Within rVV10, ordered Hf0.25Zr0.75Se3 [Cm] (uniaxial ε_[010] = +3%, ε⊥ = 0) is found to have a conduction-band effective mass of 0.33 m₀.
Within r²SCAN+D3(BJ), TiMoReS6 [Cm] (ε_[100] = +1.2%, uniaxial) is found to have a DOS within ~0.2 eV of EF of 0.172 states/eV per atom, an E_strain of 0.226 meV/atom and a σ (uniaxial, tension positive) of 0.428 GPa.